Crystal	System	Method	Remark	log10(kf/s⁻¹) at 200 °C	log10(kf/s⁻¹) at 300 °C	log10(kf/s⁻¹) at 400 °C	log10 of the backward rate constant in site⁻¹ s⁻¹ at 300 °C and unit coverages
IrO(CHD)(ad) → IrO(ad) + CHD(ad) on iridium (100)	chd: 1,3-cyclohexadiene	harmonic transition-state theory on rev-vdW-DF2	this method missed its lab check on barriers; the barrier may be far too high, as the path may not begin at the reactant's lowest pose; DFT didn't follow the whole path; the saddle is mainly another motion than the bond's breaking	-1.9	0.6	2.4	-10.1
the reaction CHC(CF3)O* → CC(CF3)O* + H* on Rh(100)	-	harmonic transition-state theory on optB88-vdW//rev-vdW-DF2	the same calculation in rev-vdW-DF2 missed its lab check on barriers	4.7	6.2	7.4	7.2